1. NbN (P-6m2), Co migration by the vacancy mechanism, on Nb's site, paired with a vacancy of Nb: optB86b-vdW on r2SCAN geometries Co magnetic moment in the lowest-energy configuration 0.0 μ_B
2. Au (Fm-3m), Co on Au's site at the coherent twin boundary on (111): r2SCAN (remark: an electronic state is unsure) local magnetic moment on Co in the site adjacent to the fault plane 2.03 μ_B, local magnetic moment on Co in the bulk-like region away from the fault 2.06 μ_B
3. TaSi2 (P6222), Co on Si's site: RPBE on r2SCAN geometries magnetic moment on the Co atom 0.7 μ_B
4. RuTi (#221), cobalt atom occupying a ruthenium lattice site: RPBE on r2SCAN geometries magnetic moment on the Co atom 1.00 μ_B